Formula; Symmetry; Functional; Result
Ba₂ZnSn₂; C2/m, No. 12; r²SCAN; "states at the Fermi level per eV per atom of its element (Ba 5d) 0.053; states at the Fermi level per eV per atom of its element (Zn 3d) 0.001; states at the Fermi level per eV per atom of its element (Sn 5s) 0.006; states at the Fermi level per eV per atom of its element (Sn 5p) 0.041"
Cu₇Te₄; P-3m1, No. 164; r²SCAN; "states at the Fermi level per eV per atom of its element (Cu 3d) 0.14; states at the Fermi level per eV per atom of its element (Te 5s) 0.005; states at the Fermi level per eV per atom of its element (Te 5p) 0.46"
HfMnRhPt; I-4m2, No. 119; r²SCAN; "states at the Fermi level per eV per atom of its element (Hf 5d) 0.52; states at the Fermi level per eV per atom of its element (Mn 3d) 0.20; states at the Fermi level per eV per atom of its element (Rh 4d) 0.37; states at the Fermi level per eV per atom of its element (Pt 5d) 0.21"
LaPdAl₅; P4/mmm, No. 123; r²SCAN; "states at the Fermi level per eV per atom of its element (La 5d) 0.43; states at the Fermi level per eV per atom of its element (La 4f) 0.15; states at the Fermi level per eV per atom of its element (Pd 4d) 0.15; states at the Fermi level per eV per atom of its element (Al 3p) 0.26"